DFT results

When diffusion of the O vacancy in bulk rock-salt MgO (defect charge 0) is calculated with HSE (remark: not checked against measurements; not relaxed in its magnetic state), the migration barrier is 4.75 eV. We ran GGA-PBEsol on the Rh vacancy on fcc Rh(111) (ideal cut) (remark: the same calculation in r2SCAN missed its lab check on pure metals' adatoms) and found that its migration barrier is 1.56 eV and its activation energy of diffusion, formation plus migration is 2.95 eV.